First-principles data

Within r2SCAN+rVV10, Cs3La3HfS8 (space group R-3m) is found to have a field gradient Vzz (Cs) of -14.6 ×10²¹ V/m², a field gradient's asymmetry (Cs) of 0.19, a quadrupole coupling size (Cs) of 1.21 MHz, a highest NQR line (Cs) of 0.259 MHz, a field gradient Vzz (La) of 9.86 ×10²¹ V/m² and a field gradient's asymmetry (La) of 0.12.
Mn3NpO6F2 (space group C2/m) was studied in r2SCAN+U, where its electron mass (along b) equals 1.9 m_e, its electron mass (at 16° from the normal to the bc plane) equals 2.2 m_e and its electron mass (at 16° from c) equals 4.5 m_e.
Ce4TiO4S4 (space group C2/m) was studied in r²SCAN, where its volume equals 19.8 Å³/atom.
ZrTi2Ir3 (space group P4/mmm) was studied in r²SCAN, where its formation energy equals -0.95 eV/atom.
In4YSr3 (space group P4/mmm) was studied in r²SCAN, where its permittivity at 633 nm (ε1) equals -6.5 and its permittivity at 633 nm (ε2) equals 17.
Ga2PtPdZr2 (space group P-6m2) was studied in r²SCAN, where its quadrupole coupling size (Pd) equals 170 MHz and its highest NQR line (Pd) equals 51.1 MHz.
PuY3Tl4Te8 (space group R-3m) was studied in r2SCAN+rVV10, where its energy above hull equals 0.0 meV/atom, its cohesive energy equals 4.08 eV/atom, its density equals 7.08 g/cm³ and its formation energy with spin-orbit coupling equals -1.150 eV/atom.
Within r2SCAN shifted to the HSE06 gap, SnHo3Na3S8 (space group R-3m) is found to have a refractive index at 589 nm (across c) of 2.46 and a refractive index at 589 nm (along c) of 2.27.
VRb2Br4 (space group I4/mmm) was studied in r2SCAN+U+rVV10 shifted to the HSE06 gap, where its onset of direct absorption at 1 per μm equals 5.23 eV, its calculated onset above band gap equals 1.45 eV, its onset of direct absorption at 10 per μm equals 5.45 eV, its direct absorption at 589 nm equals 0.00 per μm and its efficiency of an ideal solar cell 0.5 μm thick by direct absorption equals 0.0 %.
NiSrSiN (space group P4/nmm) was studied in r²SCAN, where its plasma frequency equals 3.03 eV, its rms Fermi velocity equals 4.00 ×10⁵ m/s, its resistivity times mean free path equals 23.0 ×10⁻¹⁶ Ω m², its lowest plasma frequency equals 1.87 eV, its highest plasma frequency equals 3.47 eV and its resistivity times mean free path along best axis equals 18.0 ×10⁻¹⁶ Ω m².
Within r²SCAN, SnMgSe2 (space group R-3m) is found to have a volume of 24.2 Å³/atom.
Nb3UO10 (space group Fddd) was studied in r2SCAN+U shifted to the HSE06 gap, where its refractive index at long wavelengths equals 2.22, its electronic permittivity equals 4.94, its refractive index at 589 nm equals 2.31, its birefringence at long wavelengths equals 0.075, its birefringence at 589 nm equals 0.070 and its onset of direct absorption at 1 per μm equals 3.88 eV.